DFT results

Calculations on rhombohedral CuZn7 (#166) with DFT (PBEsol) yield an electronic density of states near the Fermi level (within about 0.2 eV) of 0.303 states/eV per atom.
With DFT (PBEsol), we obtain for NiSi (P21/c) an electronic density of states near the Fermi level (within about 0.2 eV) of 0.439 states/eV per atom.
With r2SCAN+D3(BJ), we obtain for trigonal Zr2VS4Se2 (#156) (at p = 2 GPa) an electronic density of states near the Fermi level (within about 0.2 eV) of 0.253 states/eV per atom, a spin polarization around the Fermi energy of 14.04 % and a maximum spin magnetic moment on a single atom of 1.194 μ_B.
With WC, we obtain for an isolated sheet of TaS2 (uniaxially strained in-plane by +2.4%, normal to a shortest lattice vector, remaining dimensions unchanged) an electronic density of states near the Fermi level (within about 0.2 eV) of 0.807 states/eV per atom.
With LAK, we obtain for hexagonal Zr2NiSbP (#194) an electronic density of states near the Fermi level (within about 0.2 eV) of 0.585 states/eV per atom.
Calculations on tetragonal Ti5Te4 (#87) with HSE06 hybrid DFT yield an electronic density of states near the Fermi level (within about 0.2 eV) of 0.484 states/eV per atom.
Calculations on cubic Co7Sn (#225) with optB86b-vdW yield an electronic density of states near the Fermi level (within about 0.2 eV) of 1.403 states/eV per atom, a spin polarization around the Fermi energy of -69.95 % and a maximum spin magnetic moment on a single atom of 1.711 μ_B.
Calculations on orthorhombic Zr2Rh4NiPd (#65) with MS0 yield an electronic density of states near the Fermi level (within about 0.2 eV) of 0.788 states/eV per atom.
With HSEsol, we obtain for Ti2Co4Al3 (P-3m1) an electronic density of states near the Fermi level (within about 0.2 eV) of 0.206 states/eV per atom, a spin polarization around the Fermi energy of 98.25 % and a maximum spin magnetic moment on a single atom of 1.645 μ_B.
Calculations on trigonal Hf2NbSe3Te3 (#156) (under biaxial strain of +2% in the (0001) plane, other dimensions fixed) with r2SCAN+rVV10 yield an electronic density of states near the Fermi level (within about 0.2 eV) of 0.428 states/eV per atom and a half-trace of the in-plane stress tensor (compression negative) of 2.148 GPa.
With r2SCAN meta-GGA, we obtain for tetragonal Pd5Cu3 (#123) (under +1.5% shear between [100] and [001]) an electronic density of states near the Fermi level (within about 0.2 eV) of 0.947 states/eV per atom, a strain energy E_s of 0.879 meV atom⁻¹ and a τ_shear of 1.362 GPa.
With r2SCAN meta-GGA, we obtain for rhombohedral Sn2Ge3 (#160) an electronic density of states near the Fermi level (within about 0.2 eV) of 0.034 states/eV per atom.